Calculations on CH<sub>3</sub>OH adsorbed on F-precovered Mo(321) with 10.8 F atoms per nm² (1.11 nm² cell) with RPBE//rev-vdW-DF2 (remark: the same calculation in rev-vdW-DF2 missed its lab check on clean surfaces) yield an energy of adsorption (negative = exothermic) of 0.14 eV and an adsorption energy difference from the bare surface (positive if weaker) of 0.59 eV.